4H-SiC [P6_3mc], Pd-on-Si substitution, 4H polytype, charge -2, spin 1, on the hexagonal site of Si, about C3v symmetry, nucleus: Pd with 4 C at 2.09 to 2.14 Å, part of the defect and with the most spin by PBEsol on HSE06 geometries (remark: transition-metal guests' couplings missed their lab check; the ground state is unsure; the orbital term is left out, and may be large) → axial term (A∥ − a)/2 of the hyperfine interaction with the palladium-105 nucleus 14.3 MHz